| Compound | Symmetry | System | Method | Remark | Result |
|---|---|---|---|---|---|
| NiSb₂O₄(110) surface | P4₂/mbc, No. 135 | O-terminated, with Sb and O beneath | r2SCAN+U | - | Ni magnetic moment (topmost sites, within atomic spheres) 1.69 Bohr magnetons |
| MgAg₂Zn(100) surface | Fm3̄m, No. 225 | terminated by half a layer of Ag, with MgZn beneath | r2SCAN | - | outward shift δz of outer Ag atoms with respect to mid-slab -0.23 Å |
| Mg₄IrPdSi₂(101̄0) surface | P6̄m2, No. 187 | terminated by half a layer of Si, with Mg₂Ir beneath | r2SCAN | - | work function Φ 4.09 eV |
| alpha-SrCN₂ | Pnma, No. 62 | yttrium at the strontium position | r2SCAN with HSE06 band edges | further charges may be stable | unpaired electron number in the q = +1 state 0.00; unpaired electron number in the q = 0 state 1 |